{"compound": "Nb3S3SeTe2", "space_group": "Cm", "method": "DFT-LDA", "electronic DOS in a window of about ±0.2 eV centered on the Fermi energy [states/eV per atom]": 0.868}
{"compound": "MoSi3C4", "space_group": "P3m1", "method": "DFT (PBEsol)", "electronic DOS in a window of about ±0.2 eV centered on the Fermi energy [states/eV per atom]": 0.171, "G_VRH [GPa]": 142.4, "isotropic Young's modulus in the Voigt–Reuss–Hill (VRH) scheme [GPa]": 352.7, "single-crystal elastic constant C11 [GPa]": 444.0, "single-crystal elastic constant C12 [GPa]": 135.8, "single-crystal elastic constant C13 [GPa]": 87.99}
{"compound": "calcium magnesium silicide (Ca2MgSi3)", "space_group": "R-3m, rhombohedral", "method": "vdW-DF3-opt1", "electronic DOS in a window of about ±0.2 eV centered on the Fermi energy [states/eV per atom]": 0.313}
{"compound": "TiTaCu intermetallic", "space_group": "P4/nmm, tetragonal", "method": "DFT (PBEsol)", "electronic DOS in a window of about ±0.2 eV centered on the Fermi energy [states/eV per atom]": 0.921, "G_VRH [GPa]": 66.26, "isotropic Young's modulus in the Voigt–Reuss–Hill (VRH) scheme [GPa]": 174.9, "single-crystal elastic constant C11 [GPa]": 215.3, "single-crystal elastic constant C12 [GPa]": 135.2, "single-crystal elastic constant C13 [GPa]": 127.8}
{"compound": "barium copper arsenide (BaCuAs)", "space_group": "P6_3/mmc, hexagonal", "method": "DFT (PBEsol)", "electronic DOS in a window of about ±0.2 eV centered on the Fermi energy [states/eV per atom]": 0.130, "G_VRH [GPa]": 36.69, "isotropic Young's modulus in the Voigt–Reuss–Hill (VRH) scheme [GPa]": 91.33, "single-crystal elastic constant C11 [GPa]": 118.3, "single-crystal elastic constant C12 [GPa]": 32.29, "single-crystal elastic constant C13 [GPa]": 37.95}
{"compound": "CdRh2In intermetallic", "space_group": "Fm-3m, cubic", "method": "r2SCAN meta-GGA", "electronic DOS in a window of about ±0.2 eV centered on the Fermi energy [states/eV per atom]": 0.348, "avg. Fermi velocity vF [10⁵ m/s]": 6.335}
{"compound": "In", "space_group": "I4/mmm", "system": "+1.6% uniaxial strain along [110]", "method": "HISS", "electronic DOS in a window of about ±0.2 eV centered on the Fermi energy [states/eV per atom]": 0.357, "avg. Fermi velocity vF [10⁵ m/s]": 18.73}
{"compound": "vanadium lead oxide (VPbO2)", "space_group": "R-3m, rhombohedral", "system": "+1% uniaxial strain along [1-100]", "method": "DFT (PBEsol)", "electronic DOS in a window of about ±0.2 eV centered on the Fermi energy [states/eV per atom]": 0.934, "avg. Fermi velocity vF [10⁵ m/s]": 2.230, "electron spin polarization in an energy window around EF [%]": 89.28, "largest local magnetic moment (spin contribution) [μ_B]": 1.470, "energy difference ΔE with respect to the unstrained lattice [meV atom⁻¹]": -1.988, "uniaxial normal stress (compression negative) [GPa]": -1.359}
{"compound": "vanadium nitride (V4N3)", "space_group": "I4/mmm, tetragonal", "method": "GAM", "electronic DOS in a window of about ±0.2 eV centered on the Fermi energy [states/eV per atom]": 0.669}
{"compound": "Mg2LaCu", "space_group": "F-43m", "method": "rMGGAC", "electronic DOS in a window of about ±0.2 eV centered on the Fermi energy [states/eV per atom]": 0.460, "avg. Fermi velocity vF [10⁵ m/s]": 3.409}
{"compound": "TaTiNi2Ge4", "space_group": "P4mm", "system": "at 10 GPa", "method": "r2SCAN meta-GGA", "electronic DOS in a window of about ±0.2 eV centered on the Fermi energy [states/eV per atom]": 0.432, "electron spin polarization in an energy window around EF [%]": -9.99, "largest local magnetic moment (spin contribution) [μ_B]": 0.467}
{"compound": "Sc3Se2P2", "space_group": "C2/m, monoclinic", "method": "DFT (PBEsol)", "electronic DOS in a window of about ±0.2 eV centered on the Fermi energy [states/eV per atom]": 0.396, "G_VRH [GPa]": 31.26, "isotropic Young's modulus in the Voigt–Reuss–Hill (VRH) scheme [GPa]": 79.87, "Voigt-Reuss-Hill Poisson ratio ν_VRH": 0.278, "vL (polycrystal) [km/s]": 5.050, "polycrystalline transverse sound velocity [km/s]": 2.801}
{"compound": "manganese germanide (Mn2Ge)", "space_group": "P6_3/mmc, hexagonal", "method": "OFR2", "electronic DOS in a window of about ±0.2 eV centered on the Fermi energy [states/eV per atom]": 0.733, "electron spin polarization in an energy window around EF [%]": -12.82, "largest local magnetic moment (spin contribution) [μ_B]": 2.649}
{"compound": "platinum germanide (PtGe2)", "space_group": "Pnnm, orthorhombic", "system": "-1% biaxial strain in the (001) plane", "method": "r2SCAN meta-GGA", "electronic DOS in a window of about ±0.2 eV centered on the Fermi energy [states/eV per atom]": 0.392, "energy difference ΔE with respect to the unstrained lattice [meV atom⁻¹]": 2.421, "average in-plane stress (σxx + σyy)/2 (tensile > 0) [GPa]": -1.781}
{"compound": "rubidium arsenide (RbAs)", "space_group": "Cmcm, orthorhombic", "system": "on the lattice of CsAs", "method": "DFT (PBEsol)", "electronic DOS in a window of about ±0.2 eV centered on the Fermi energy [states/eV per atom]": 0.392}
{"compound": "VFe4AlSn2 intermetallic", "space_group": "R-3m, rhombohedral", "method": "DFT (PBEsol)", "electronic DOS in a window of about ±0.2 eV centered on the Fermi energy [states/eV per atom]": 0.456, "G_VRH [GPa]": 103.6, "isotropic Young's modulus in the Voigt–Reuss–Hill (VRH) scheme [GPa]": 266.4, "single-crystal elastic constant C11 [GPa]": 350.2, "single-crystal elastic constant C12 [GPa]": 136.1, "single-crystal elastic constant C13 [GPa]": 138.5}
{"compound": "Ni2CuIn intermetallic", "space_group": "P4/mmm, tetragonal", "method": "OFR2", "electronic DOS in a window of about ±0.2 eV centered on the Fermi energy [states/eV per atom]": 0.364, "avg. Fermi velocity vF [10⁵ m/s]": 4.294}
{"compound": "Pd2NiIn4 intermetallic", "space_group": "R-3m, rhombohedral", "method": "optB86b-vdW", "electronic DOS in a window of about ±0.2 eV centered on the Fermi energy [states/eV per atom]": 0.508}
{"compound": "Y2GeC", "space_group": "R-3m, rhombohedral", "system": "on the lattice of Y2SnC", "method": "rMS-RPBEl", "electronic DOS in a window of about ±0.2 eV centered on the Fermi energy [states/eV per atom]": 0.260, "avg. Fermi velocity vF [10⁵ m/s]": 6.594}
{"compound": "Ag2CuAsTe4", "space_group": "I-4, tetragonal", "method": "MS2", "electronic DOS in a window of about ±0.2 eV centered on the Fermi energy [states/eV per atom]": 0.236}
{"compound": "Pd2Au2Sn intermetallic", "space_group": "I4/mmm, tetragonal", "method": "BEEF-vdW", "electronic DOS in a window of about ±0.2 eV centered on the Fermi energy [states/eV per atom]": 0.387}
{"compound": "nickel carbide (Ni2C)", "space_group": "P-62m, hexagonal", "method": "HSE06 hybrid DFT", "electronic DOS in a window of about ±0.2 eV centered on the Fermi energy [states/eV per atom]": 0.249}
{"compound": "La4SnSe3", "space_group": "I4/mmm", "system": "+1.6% uniaxial strain along [100], other dimensions held", "method": "r2SCAN meta-GGA", "electronic DOS in a window of about ±0.2 eV centered on the Fermi energy [states/eV per atom]": 0.447, "energy difference ΔE with respect to the unstrained lattice [meV atom⁻¹]": 3.542, "uniaxial normal stress (compression negative) [GPa]": 2.227}
{"compound": "ruthenium iridium silicide (Ru2IrSi3)", "space_group": "P4/mmm, tetragonal", "method": "r2SCAN meta-GGA", "electronic DOS in a window of about ±0.2 eV centered on the Fermi energy [states/eV per atom]": 0.490, "directionally averaged bare plasma frequency [eV]": 5.439, "bare in-plane plasma frequency ωp,ab [eV]": 5.547, "free-carrier plasma energy in the c direction [eV]": 5.217, "directionally averaged resistivity–mean free path product [10⁻¹⁶ Ω m²]": 11.98, "product of resistivity and electron mean free path in the ab plane [10⁻¹⁶ Ω m²]": 10.71}
{"compound": "scandium sulfide (Sc2S)", "space_group": "P-3m1, trigonal", "system": "+3.6% uniaxial strain along [1-100], other dimensions held", "method": "DFT (PBEsol)", "electronic DOS in a window of about ±0.2 eV centered on the Fermi energy [states/eV per atom]": 1.012, "avg. Fermi velocity vF [10⁵ m/s]": 2.190, "energy difference ΔE with respect to the unstrained lattice [meV atom⁻¹]": 11.54, "uniaxial normal stress (compression negative) [GPa]": 4.776}
{"compound": "MnGaAl2", "space_group": "I4/mmm", "method": "HISS", "electronic DOS in a window of about ±0.2 eV centered on the Fermi energy [states/eV per atom]": 0.352, "electron spin polarization in an energy window around EF [%]": -18.56, "largest local magnetic moment (spin contribution) [μ_B]": 4.219}
{"compound": "Zr2VB4", "space_group": "Immm", "system": "on the lattice of Ta2VB4", "method": "HSEsol", "electronic DOS in a window of about ±0.2 eV centered on the Fermi energy [states/eV per atom]": 0.279}
{"compound": "Ga4Sb3P", "space_group": "P-43m", "system": "-4.5% uniaxial strain along [111], other dimensions held", "method": "r2SCAN meta-GGA", "electronic DOS in a window of about ±0.2 eV centered on the Fermi energy [states/eV per atom]": 0.012, "energy difference ΔE with respect to the unstrained lattice [meV atom⁻¹]": 21.80, "uniaxial normal stress (compression negative) [GPa]": -5.990}
{"compound": "LuCo4Au intermetallic", "space_group": "F-43m, cubic", "method": "WC", "remark": "doubtful", "electronic DOS in a window of about ±0.2 eV centered on the Fermi energy [states/eV per atom]": 1.338}
{"compound": "HfCo2Ag intermetallic", "space_group": "P4/mmm, tetragonal", "method": "r2SCAN+SOC", "electronic DOS in a window of about ±0.2 eV centered on the Fermi energy [states/eV per atom]": 0.344, "largest local magnetic moment (spin contribution) [μ_B]": 0.801, "maximum on-site orbital magnetic moment (absolute value) [μ_B]": 0.035}
{"compound": "YRuCu", "space_group": "Imma", "system": "-2% biaxial strain in the (001) plane", "method": "r2SCAN meta-GGA", "electronic DOS in a window of about ±0.2 eV centered on the Fermi energy [states/eV per atom]": 0.535, "energy difference ΔE with respect to the unstrained lattice [meV atom⁻¹]": 8.640, "average in-plane stress (σxx + σyy)/2 (tensile > 0) [GPa]": -4.305}
{"compound": "Ta2Ru intermetallic", "space_group": "I4/mmm, tetragonal", "method": "DFT (PBEsol)", "electronic DOS in a window of about ±0.2 eV centered on the Fermi energy [states/eV per atom]": 0.874, "avg. Fermi velocity vF [10⁵ m/s]": 3.912, "directionally averaged bare plasma frequency [eV]": 5.790, "bare in-plane plasma frequency ωp,ab [eV]": 6.178, "free-carrier plasma energy in the c direction [eV]": 4.925, "directionally averaged resistivity–mean free path product [10⁻¹⁶ Ω m²]": 7.968}